First-principles data

Crystal	Symmetry	Method	Remark	Result
calcium indium tin selenide (CaIn4SnSe8)	R3m, #160	r²SCAN+rVV10	-	Bader volume averaged over Ca sites 15.9 Å3; Bader volume averaged over In sites 19.1 Å3; Bader volume averaged over Sn sites 21.9 Å3; Bader volume averaged over Se sites 35.2 Å3
tantalum monophosphide (TaP)	I41md, #109	r2SCAN meta-GGA	metallic, and in good metals electrons carry most of the heat	ratio of bulk to shear moduli (K/G) 1.68; P-wave velocity VP 5.87 km/s; transverse elastic wave velocity vt 3.38 km/s; average acoustic velocity 3.76 km/s; Debye temperature (ΘD) 446 K; lower limit of lattice thermal conductivity 1.1 W m⁻¹ K⁻¹
MgPd5In2 intermetallic	I4/mmm, #139	r2SCAN meta-GGA	-	ε″ (interband, 3 eV) 7.9; ε″ (interband, 5 eV) 5.7
LiMnOsO6	C2	r2SCAN meta-GGA	-	CBM effective mass 4.50 m₀